According to r2SCAN meta-GGA, tetragonal Zr5Hg3 (P4/mmm, no. 123) has an interband ε2 (3 eV) of 15 and an interband ε2 (5 eV) of 8.4.

According to r²SCAN+rVV10, C16H8Br4I3S12 (P-1) has a mean Bader charge (C) of -0.22 e, a mean Bader charge (H) of 0.09 e, a mean Bader charge (S) of 0.27 e, a mean Bader charge (I) of -0.22 e and a mean Bader charge (Br) of 0.06 e.

According to r2SCAN meta-GGA, rhombohedral Ca2La2Pd3 (R-3m, no. 166) has a nearest neighbours (La–Pd) of 3.05 Å and a nearest neighbours (Ca–Pd) of 3.10 Å.

According to r²SCAN+U, Tl2Cu3(SeO3)6 (P-1) has a mean Bader basin volume (Tl) of 15.5 Å³, a mean Bader basin volume (Cu) of 9.9 Å³, a mean Bader basin volume (Se) of 16.6 Å³ and a mean Bader basin volume (O) of 14.1 Å³.

According to r2SCAN meta-GGA, Li2BiInSe4 (P2/m) has an electrons per atom (filled shells, Se 4p) of 4.8 and a band centre from the valence band top (filled shells, Se 4p) of -2.15 eV.

According to r²SCAN+rVV10, Mg4MnTe4S (I-4) has a bulk over shear modulus of 3.07, a longitudinal sound speed of 4.05 km/s, a transverse sound speed of 1.93 km/s, a mean sound speed of 2.17 km/s, a Debye temperature of 207 K and a minimum lattice thermal conductivity of 0.45 W/(m K).

According to r²SCAN+rVV10, Cu3Zn(OH)6Cl2 (P-3m1) has an energy above hull of 6 meV/atom, a cohesive energy of 3.71 eV/atom and a density of 3.72 g/cm³.

According to r²SCAN+rVV10, Sr2Ca2Bi2S (I4/mmm) has a volume of 34 Å³/atom.

At the r2SCAN meta-GGA level, monoclinic CdZnS2 (Cm, no. 8) shows an energy above hull of 14 meV/atom, a cohesive energy of 2.99 eV/atom and a density of 4.51 g/cm³.

At the r²SCAN+rVV10 level, monoclinic KHgAuSe2 (P2/c, no. 13) shows a formation energy of -0.6 eV/atom.

According to r2SCAN meta-GGA, tetragonal Ti3Fe5B2 (P4/mbm, no. 127) has an electrons per atom (filled shells, Ti 3d) of 2.9, a band centre from the Fermi level (filled shells, Ti 3d) of -2.16 eV, an electrons per atom (filled shells, Fe 3d) of 6.9, a band centre from the Fermi level (filled shells, Fe 3d) of -2.21 eV, an electrons per atom (filled shells, B 2p) of 2.8 and a band centre from the Fermi level (filled shells, B 2p) of -4.14 eV.

According to r2SCAN meta-GGA, Zr3BBi (Cmcm) has an elastic constant (C11) of 204 GPa, an elastic constant (C12) of 85.8 GPa, an elastic constant (C13) of 70.7 GPa, an elastic constant (C22) of 150 GPa, an elastic constant (C23) of 78.7 GPa and an elastic constant (C33) of 256 GPa.